r²SCAN gives wurtzite AlN doped with 16.7% Y on the cation sites (0 GPa, Al40Y8N48 quasirandom supercell, single configuration, one polar domain) (remark: the same calculation in r2SCAN+rVV10 missed its lab check) a d33 of 9.1 pm/V, a d31 of -3.9 pm/V, a d15 of -3.9 pm/V and a film piezoelectric modulus d33,f under substrate clamping, along c of 5.98 pm/V. HSE06 predicts that wurtzite GaN with Sc on 37.5% of the cation sites (stress-free, one quasi-random Ga30Sc18N48 cell, single domain) (remark: the same calculation in r2SCAN+rVV10 missed its lab check) has a d33 of 13.6 pm/V, a d31 of -5.2 pm/V, a d15 of -2.9 pm/V and a film piezoelectric modulus d33,f under substrate clamping, along c of 7.76 pm/V. LDA predicts that wurtzite Al0.67Sc0.33N with Si on 8.33% of the cation sites and C on 8.33% of the anion sites (0 GPa, Al28Sc16Si4C4N44 quasirandom supercell, single configuration, one polar domain) (remark: the same calculation in r2SCAN+rVV10 missed its lab check) has a d33 of 31.3 pm/V, a d31 of -10.8 pm/V, a d15 of -2.2 pm/V and a film piezoelectric modulus d33,f under substrate clamping, along c of 15.99 pm/V. r²SCAN gives wurtzite Al0.75Sc0.25N with Zn on 4.17% of the cation sites and Zr on 4.17% of the cation sites (stress-free, one quasi-random Al32Sc12Zr2Zn2N48 cell, single domain) (remark: the same calculation in r2SCAN+rVV10 missed its lab check) a d33 of 16.5 pm/V, a d31 of -6.1 pm/V, a d15 of -2.9 pm/V and a film piezoelectric modulus d33,f under substrate clamping, along c of 9.76 pm/V.